| Compound | Space group | Theory | Result |
|---|---|---|---|
| Sn5AsSe4 | I4/m, No. 87 | r²SCAN+rVV10 | As 4p-band center vs. EF (occupied states) -3.09 eV; per-atom electron population of the occupied Se(4p) states 4.5; Se 4p-band center vs. EF (occupied states) -3.41 eV |
| BaRhGa | P4/nmm | r²SCAN+rVV10 | principal EFG component Vzz at the Ga site -1.44 ×10²¹ V/m²; Ga-site field-gradient asymmetry parameter 0.00; Ga quadrupolar coupling constant CQ (absolute value) 5.95 MHz; highest Ga NQR frequency 2.97 MHz |